Calculated properties

Within HSE06 with spin-orbit coupling, AgCuZnSiTe4 [I-4] is found to have an overall share of the valence edge's spins on one axis in HSE06 of 50 %, a spin splitting at the conduction edge in HSE06 of 0.000 meV, a linear coefficient of the conduction edge's spin splitting in HSE06 of 0.03 eV Å, a share of Rashba's pattern in the conduction edge's spins in HSE06 of 0.00 %, a valley splitting of the valence edge in HSE06 of 0.000 meV and an excess of the least direct gap over the band gap with spin-orbit coupling in HSE06 of 0.00 eV.